At the rev-vdW-DF2 level, Ag<sub>7</sub>P (space group Fm-3m) shows a computed E<sub>g</sub> of 0.00 eV.
According to r2SCAN+D3(BJ)-ATM, Rb₂Cs₂OIBr (space group I4mm, No. 107) has a computed E<sub>g</sub> of 1.51 eV.
At the QSGW level, strontium thioaluminate (space group I422) ((110) in-plane biaxial strain of +0.8%) shows a computed E<sub>g</sub> of 5.98 eV.
According to PBEsol, Ga<sub>3</sub>AlPAs<sub>3</sub> (space group R3m) has a computed E<sub>g</sub> of 0.92 eV.
According to DD-r2SCANH, CdZn<sub>3</sub>Se<sub>2</sub>Te<sub>2</sub> (space group Pm) ((010) in-plane biaxial strain of -2.4%) has a computed E<sub>g</sub> of 1.82 eV.
At the HISS level, TiTaGaC (space group P-3m1) ((0001) in-plane biaxial strain of +1.5%) shows a computed E<sub>g</sub> of 0.00 eV.
At the r2SCAN level, antiperovskite tetracobalt nitride ((111) in-plane biaxial strain of +3%) shows a computed E<sub>g</sub> of 0.00 eV.
According to HSE06, alpha-quartz germanium dioxide has a computed E<sub>g</sub> of 5.48 eV. Measurements on it find a band gap of 6.6 eV (hexagonal, quartz type).
At the rVV10 level, CuHg<sub>2</sub>AlSe<sub>4</sub> (space group I-4) shows a computed E<sub>g</sub> of 0.00 eV.
According to HSE06, Sc2HfCdC (space group P4/mmm) (on the lattice of Sc2HfInC) has a computed E<sub>g</sub> of 0.00 eV.
According to HSEsol, CdPdAu<sub>6</sub> (space group I4/mmm) has a computed E<sub>g</sub> of 0.00 eV.
According to OFR2, TiSnS<sub>3</sub>Se (space group Pm) (pressure: 2 GPa) has a computed E<sub>g</sub> of 0.00 eV.
According to PBEsol, cobalt phosphosulfide (space group Pmn2<sub>1</sub>) (+1% strain applied along the [100] axis) has a computed E<sub>g</sub> of 0.18 eV. As measured, unstrained CoPS (pyrite-type derivative, tetragonal) has a band gap of 0.4 eV (298 K).
According to PBEsol, LaTaAs (space group P4/nmm) (with the lattice vectors of LaZrAs) has a computed E<sub>g</sub> of 0.00 eV.
According to r2SCAN+D3(BJ), α-tin (space group Fd-3m) (+4.5% biaxial strain in (001), no Poisson relaxation) has a computed E<sub>g</sub> of 0.00 eV. In experiments on unstrained Sn (α (gray tin), Fd-3m), the band gap is 0.0 eV (zero-gap).
At the PBEsol+U level, Mg<sub>3</sub>ZnO<sub>4</sub> (space group R-3m) (-1% strain applied along the [0001] axis) shows a computed E<sub>g</sub> of 3.80 eV.